Computed values

1. gas-phase ligand exchange between Co(TMEDA)Cl$_2$ and Si$_2$H$_6$ to give CoH(TMEDA)Cl and SiH$_3$SiH$_2$Cl, tmeda: tetramethylethylenediamine: ωB97X-D3(BJ) Δ$_r$S(298 K, 1 bar) 26.4 J/(mol K), zero-point vibrational energy contribution to the heat of reaction -3.6 kJ/mol
2. the gas-phase reaction Hf(CH3O)(MeCp)2(CH3) + Si(OH)(NH2)3 → Hf(OSi(NH2)3)(CH3O)(MeCp)(CH3) + MeCpH, second reactant: a molecular model of a silanol on nitride; surface modeled: silicon nitride; MeCpH: 1-methylcyclopentadiene: ωB97X-D3(BJ) Δ$_r$S(298 K, 1 bar) 21.0 J/(mol K), zero-point vibrational energy contribution to the heat of reaction -5.7 kJ/mol
3. the gas-phase ligand exchange RhCl(CO)2 + SiH3N(CH3)2 → Rh(N(CH3)2)(CO)2 + SiH3Cl: ωB97X-D3(BJ) Δ$_r$S(298 K, 1 bar) -20.7 J/(mol K), zero-point vibrational energy contribution to the heat of reaction -1.3 kJ/mol
4. gas-phase oxygen transfer Ru(C2H5)Cp(CO) + N2O → RuO(C2H5)Cp(CO) + N2: ωB97X-D3(BJ) Δ$_r$S(298 K, 1 bar) 18.2 J/(mol K), zero-point vibrational energy contribution to the heat of reaction -6.0 kJ/mol
5. vapor-phase conversion of SiCl(CH$_3$)$_3$ and Al(CH$_3$)$_3$ into Si(CH$_3$)$_4$ and Al(CH$_3$)$_2$Cl by exchange of ligands: ωB97X-D3(BJ) Δ$_r$S(298 K, 1 bar) -11.4 J/(mol K), zero-point vibrational energy contribution to the heat of reaction 4.0 kJ/mol
6. the gas-phase ligand exchange AlF3 + Al(C2H5)3 → Al(C2H5)F2 + Al(C2H5)2F: ωB97X-D3(BJ) Δ$_r$S(298 K, 1 bar) 25.4 J/(mol K), zero-point vibrational energy contribution to the heat of reaction 1.8 kJ/mol
7. gas-phase reaction MoO$_2$Cl$_2$ + HI → MoO$_2$ClI + HCl: ωB97X-D3(BJ) Δ$_r$S(298 K, 1 bar) 4.5 J/(mol K), zero-point vibrational energy contribution to the heat of reaction 2.0 kJ/mol
8. gas-phase abstraction pathway from TaCl$_5$ + H to TaCl$_4$ + HCl: ωB97X-D3(BJ) Δ$_r$S(298 K, 1 bar) 56.9 J/(mol K), zero-point vibrational energy contribution to the heat of reaction 13.1 kJ/mol
9. the gas-phase protolysis MoO2Br2 + HI → MoO2BrI + HBr: ωB97X-D3(BJ) Δ$_r$S(298 K, 1 bar) 5.1 J/(mol K), zero-point vibrational energy contribution to the heat of reaction 1.3 kJ/mol
10. gas-phase reaction Hf(CH3)2Cp2 + Si(O)(OSiH3)2 → Hf(OSi(CH3)(OSiH3)2)(CH3)Cp2, second reactant: a molecular model of a silanone, which is an Si=O; surface modeled: silica: ωB97X-D3(BJ) Δ$_r$S(298 K, 1 bar) -203.9 J/(mol K), zero-point vibrational energy contribution to the heat of reaction 11.6 kJ/mol
11. the gas-phase ligand exchange WOCl4 + SiH2I2 → WOCl3I + SiH2ClI: ωB97X-D3(BJ) Δ$_r$S(298 K, 1 bar) 17.8 J/(mol K), zero-point vibrational energy contribution to the heat of reaction 0.3 kJ/mol
12. gas-phase reaction WCl$_6$ + N$_2$H$_4$ → W(NH$_2$NH)Cl$_5$ + HCl: ωB97X-D3(BJ) Δ$_r$S(298 K, 1 bar) -8.4 J/(mol K), zero-point vibrational energy contribution to the heat of reaction -7.9 kJ/mol
13. vapor-phase conversion of CoCl$_2$ and AlH$_3$ into CoHCl and AlH$_2$Cl by exchange of ligands: ωB97X-D3(BJ) Δ$_r$S(298 K, 1 bar) 19.0 J/(mol K), zero-point vibrational energy contribution to the heat of reaction 0.8 kJ/mol
14. exchange reaction RhCl(PF3)2(g) + AlH(CH3)2(g) → RhH(PF3)2(g) + Al(CH3)2Cl(g): ωB97X-D3(BJ) Δ$_r$S(298 K, 1 bar) 5.1 J/(mol K), zero-point vibrational energy contribution to the heat of reaction 1.8 kJ/mol
15. vapor-phase conversion of NbI$_5$ and AlH(CH$_3$)$_2$ into NbHI$_4$ and Al(CH$_3$)$_2$I by exchange of ligands: ωB97X-D3(BJ) Δ$_r$S(298 K, 1 bar) 10.3 J/(mol K), zero-point vibrational energy contribution to the heat of reaction 5.8 kJ/mol
16. gas-phase reaction MoOF$_4$ + HCl → MoOClF$_3$ + HF: ωB97X-D3(BJ) Δ$_r$S(298 K, 1 bar) 9.3 J/(mol K), zero-point vibrational energy contribution to the heat of reaction 4.0 kJ/mol